According to r²SCAN, orthorhombic Fe1 Ge3 Pd2 [Pnma] has a B0 of 130 GPa. According to r²SCAN, hexagonal S3 Tm2 [P-62m] has a B0 of 23 GPa. According to r2SCAN+rVV10, triclinic Fe1 Na1 Se2 [P1] has a B0 of 28 GPa. At the r²SCAN level, orthorhombic Au1 Ga1 Hf1 [Pnma] shows a B0 of 151 GPa. According to r²SCAN, hexagonal Cr6 Ge5 Sb1 Ti6 [P-62m] has a B0 of 116 GPa. At the r2SCAN+rVV10 level, trigonal Bi1 Li2 Mg3 Sb1 Te1 [P3m1] shows a B0 of 37 GPa. At the r2SCAN+rVV10 level, rhombohedral Ag2 Ba4 Bi2 Pb1 Te6 [R-3m] shows a B0 of 37 GPa. According to r2SCAN+rVV10, Hg4InAsSe4 [R3m] has a B0 of 54 GPa.